Calculated properties

zinc-blende GaAs in F-43m, Ti on Ga's site, charge -1, spin 1, about Td symmetry, nucleus: As with 4 Ga at 2.44 to 2.45 Å, 6.21 Å from the atom with the most spin, mean of 12 alike | HSE06 hybrid DFT (remark: the isotropic part lacks core polarization; in a test radical the isotropic part was over 25% off the all-electron value) | Fermi contact hyperfine constant of ⁷⁵As 1.89 MHz | ⁷⁵As anisotropic HFCC (A∥ − A_iso)/2 0.21 MHz